Computed values

With r2SCAN, we obtain for hexagonal Ag1 Ga1 Sr1 in P6̄m2 (remark: metallic, and in good metals electrons carry most of the heat) a B/G ratio of 2.28, a speed of longitudinal sound waves of 3.50 km s⁻¹, a shear wave velocity of 1.84 km s⁻¹, an average sound speed v_avg of 2.06 km s⁻¹, a θ_Debye of 208 K and a minimum lattice thermal conductivity κ_min of 0.46 W m⁻¹ K⁻¹.

Calculations on trigonal Hf1 N1 Ti1 in P3m1 with r2SCAN (remark: metallic, and in good metals electrons carry most of the heat) yield a B/G ratio of 2.06, a speed of longitudinal sound waves of 5.49 km s⁻¹, a shear wave velocity of 2.98 km s⁻¹, an average sound speed v_avg of 3.33 km s⁻¹, a θ_Debye of 411 K and a minimum lattice thermal conductivity κ_min of 1.1 W m⁻¹ K⁻¹.

With r2SCAN+U, we obtain for monoclinic F7 V1 Y1 in P2₁/c a B/G ratio of 1.50, a speed of longitudinal sound waves of 5.23 km s⁻¹, a shear wave velocity of 3.11 km s⁻¹, an average sound speed v_avg of 3.44 km s⁻¹, a θ_Debye of 429 K and a minimum lattice thermal conductivity κ_min of 1.1 W m⁻¹ K⁻¹.

Calculations on hexagonal Cr3 O8 Zn2 in P6₃mc with r2SCAN+U yield a B/G ratio of 2.63, a speed of longitudinal sound waves of 7.05 km s⁻¹, a shear wave velocity of 3.54 km s⁻¹, an average sound speed v_avg of 3.97 km s⁻¹, a θ_Debye of 541 K and a minimum lattice thermal conductivity κ_min of 1.7 W m⁻¹ K⁻¹.